DFT results

Within DFT-r2SCAN, Mg5Mo4O30Sr10W (space group #2) is found to have a ⟨V_Bader⟩(Sr) of 15.8 Å3, a ⟨V_Bader⟩(Mg) of 4.4 Å3, a ⟨V_Bader⟩(W) of 8.3 Å3, a ⟨V_Bader⟩(Mo) of 8.2 Å3 and a ⟨V_Bader⟩(O) of 13.2 Å3.
Within r²SCAN+U, Ga4MgNiO8 (space group #160) is found to have a ⟨V_Bader⟩(Mg) of 5.1 Å3, a ⟨V_Bader⟩(Ni) of 8.4 Å3, a ⟨V_Bader⟩(Ga) of 7.5 Å3 and a ⟨V_Bader⟩(O) of 12.5 Å3.
Al3MoZr2 (space group #166) was studied in DFT-r2SCAN, where its ⟨V_Bader⟩(Zr) equals 16.5 Å3, its ⟨V_Bader⟩(Mo) equals 27.5 Å3 and its ⟨V_Bader⟩(Al) equals 15.6 Å3.
Cl6HgRbTl (space group #149) was studied in r²SCAN+rVV10, where its ⟨V_Bader⟩(Rb) equals 29.1 Å3, its ⟨V_Bader⟩(Tl) equals 17.7 Å3, its ⟨V_Bader⟩(Hg) equals 19.8 Å3 and its ⟨V_Bader⟩(Cl) equals 33.5 Å3.
Bi2InPd7Te2 (space group #139) was studied in DFT-r2SCAN, where its ⟨V_Bader⟩(Pd) equals 18.2 Å3, its ⟨V_Bader⟩(In) equals 14.6 Å3, its ⟨V_Bader⟩(Bi) equals 28.3 Å3 and its ⟨V_Bader⟩(Te) equals 28.0 Å3.
Within DFT-r2SCAN, MoSiZr (space group #62) is found to have a ⟨V_Bader⟩(Zr) of 14.2 Å3, a ⟨V_Bader⟩(Mo) of 17.9 Å3 and a ⟨V_Bader⟩(Si) of 18.5 Å3.
CaSrZn3 (space group #63) was studied in DFT-r2SCAN, where its ⟨V_Bader⟩(Sr) equals 20.5 Å3, its ⟨V_Bader⟩(Ca) equals 17.3 Å3 and its ⟨V_Bader⟩(Zn) equals 29.9 Å3.
Within DFT-r2SCAN, potassium tetrafluoroaluminate (KAlF4) (space group #11) is found to have a ⟨V_Bader⟩(K) of 18.8 Å3, a ⟨V_Bader⟩(Al) of 3.0 Å3 and a ⟨V_Bader⟩(F) of 14.4 Å3.
Within DFT-r2SCAN, RbAlSiO4 (space group Pna21) is found to have a ⟨V_Bader⟩(Rb) of 26.9 Å3, a ⟨V_Bader⟩(Al) of 3.5 Å3, a ⟨V_Bader⟩(Si) of 2.7 Å3 and a ⟨V_Bader⟩(O) of 18.2 Å3.
Within r²SCAN+rVV10, BrCsF (space group #139) is found to have a ⟨V_Bader⟩(Cs) of 35.2 Å3, a ⟨V_Bader⟩(Br) of 35.0 Å3 and a ⟨V_Bader⟩(F) of 16.4 Å3.
Within DFT-r2SCAN, CuMg2Pt3Si4 (space group #115) is found to have a ⟨V_Bader⟩(Mg) of 6.3 Å3, a ⟨V_Bader⟩(Pt) of 27.0 Å3, a ⟨V_Bader⟩(Cu) of 13.0 Å3 and a ⟨V_Bader⟩(Si) of 13.0 Å3.
Within DFT-r2SCAN, AlAu2InSr (space group #119) is found to have a ⟨V_Bader⟩(Sr) of 19.6 Å3, a ⟨V_Bader⟩(Au) of 31.4 Å3, a ⟨V_Bader⟩(In) of 21.0 Å3 and a ⟨V_Bader⟩(Al) of 12.8 Å3.
Within DFT-r2SCAN, CaNbO3 (space group #2) is found to have a ⟨V_Bader⟩(Ca) of 11.7 Å3, a ⟨V_Bader⟩(Nb) of 10.6 Å3 and a ⟨V_Bader⟩(O) of 14.3 Å3.
PdPt4V5 (space group #123) was studied in DFT-r2SCAN, where its ⟨V_Bader⟩(V) equals 10.0 Å3, its ⟨V_Bader⟩(Pd) equals 17.6 Å3 and its ⟨V_Bader⟩(Pt) equals 18.6 Å3.
Fe9LaV2 (space group #166) was studied in DFT-r2SCAN, where its ⟨V_Bader⟩(La) equals 19.1 Å3, its ⟨V_Bader⟩(V) equals 12.9 Å3 and its ⟨V_Bader⟩(Fe) equals 13.9 Å3.
AlAu3Sr2 (space group #25) was studied in DFT-r2SCAN, where its ⟨V_Bader⟩(Sr) equals 19.1 Å3, its ⟨V_Bader⟩(Au) equals 33.0 Å3 and its ⟨V_Bader⟩(Al) equals 16.1 Å3.
Fe8Ta3Ti (space group #160) was studied in DFT-r2SCAN, where its ⟨V_Bader⟩(Ti) equals 10.3 Å3, its ⟨V_Bader⟩(Ta) equals 15.5 Å3 and its ⟨V_Bader⟩(Fe) equals 12.9 Å3.
Within DFT-r2SCAN, Cs3F6Tb (space group #225) is found to have a ⟨V_Bader⟩(Cs) of 38.5 Å3, a ⟨V_Bader⟩(Tb) of 13.7 Å3 and a ⟨V_Bader⟩(F) of 19.3 Å3.
Within r²SCAN+rVV10, Eu(SH)I (space group P63mc) is found to have a ⟨V_Bader⟩(Eu) of 22.1 Å3, a ⟨V_Bader⟩(H) of 6.2 Å3, a ⟨V_Bader⟩(S) of 32.0 Å3 and a ⟨V_Bader⟩(I) of 50.8 Å3.
Within r²SCAN+rVV10, La2Te3Y (space group #71) is found to have a ⟨V_Bader⟩(La) of 24.6 Å3, a ⟨V_Bader⟩(Y) of 17.7 Å3 and a ⟨V_Bader⟩(Te) of 41.9 Å3.
triclinic tungsten(VI) oxide (space group #2) was studied in DFT-r2SCAN, where its ⟨V_Bader⟩(W) equals 9.0 Å3 and its ⟨V_Bader⟩(O) equals 14.6 Å3.
AgAl4Ge3Sr2 (space group #115) was studied in DFT-r2SCAN, where its ⟨V_Bader⟩(Sr) equals 19.5 Å3, its ⟨V_Bader⟩(Ag) equals 28.1 Å3, its ⟨V_Bader⟩(Al) equals 12.7 Å3 and its ⟨V_Bader⟩(Ge) equals 32.8 Å3.
Within DFT-r2SCAN, BMgRu (space group #63) is found to have a ⟨V_Bader⟩(Mg) of 5.8 Å3, a ⟨V_Bader⟩(Ru) of 21.4 Å3 and a ⟨V_Bader⟩(B) of 11.6 Å3.
GaMgNiRh (space group #216) was studied in DFT-r2SCAN, where its ⟨V_Bader⟩(Mg) equals 4.9 Å3, its ⟨V_Bader⟩(Ni) equals 14.7 Å3, its ⟨V_Bader⟩(Rh) equals 20.3 Å3 and its ⟨V_Bader⟩(Ga) equals 13.2 Å3.
Within DFT-r2SCAN, Ir2O6Y (space group #162) is found to have a ⟨V_Bader⟩(Y) of 12.9 Å3, a ⟨V_Bader⟩(Ir) of 11.8 Å3 and a ⟨V_Bader⟩(O) of 12.6 Å3.
GeRb4Se6W (space group #1) was studied in r²SCAN+rVV10, where its ⟨V_Bader⟩(Rb) equals 29.5 Å3, its ⟨V_Bader⟩(Ge) equals 19.1 Å3, its ⟨V_Bader⟩(W) equals 19.2 Å3 and its ⟨V_Bader⟩(Se) equals 41.7 Å3.
Within DFT-r2SCAN, ZrNiPdAl (space group P63mc) is found to have a ⟨V_Bader⟩(Zr) of 13.8 Å3, a ⟨V_Bader⟩(Ni) of 18.1 Å3, a ⟨V_Bader⟩(Pd) of 22.8 Å3 and a ⟨V_Bader⟩(Al) of 8.5 Å3.
Within DFT-r2SCAN, CuSn2Sr (space group #63) is found to have a ⟨V_Bader⟩(Sr) of 20.3 Å3, a ⟨V_Bader⟩(Cu) of 18.6 Å3 and a ⟨V_Bader⟩(Sn) of 31.5 Å3.
Within DFT-r2SCAN, LaLiO6RaTe (space group #216) is found to have a ⟨V_Bader⟩(Li) of 3.0 Å3, a ⟨V_Bader⟩(Ra) of 22.5 Å3, a ⟨V_Bader⟩(La) of 19.6 Å3, a ⟨V_Bader⟩(Te) of 8.1 Å3 and a ⟨V_Bader⟩(O) of 13.2 Å3.
Within DFT-r2SCAN, Bi2O6Zn (space group #136) is found to have a ⟨V_Bader⟩(Bi) of 12.8 Å3, a ⟨V_Bader⟩(Zn) of 8.7 Å3 and a ⟨V_Bader⟩(O) of 13.5 Å3.
BSnTi3 (space group #221) was studied in DFT-r2SCAN, where its ⟨V_Bader⟩(Ti) equals 11.3 Å3, its ⟨V_Bader⟩(Sn) equals 30.4 Å3 and its ⟨V_Bader⟩(B) equals 15.6 Å3.
Tl3Fe2PaO6 (space group P-3m1) was studied in r²SCAN+U, where its ⟨V_Bader⟩(Tl) equals 32.9 Å3, its ⟨V_Bader⟩(Fe) equals 14.8 Å3, its ⟨V_Bader⟩(Pa) equals 15.4 Å3 and its ⟨V_Bader⟩(O) equals 16.0 Å3.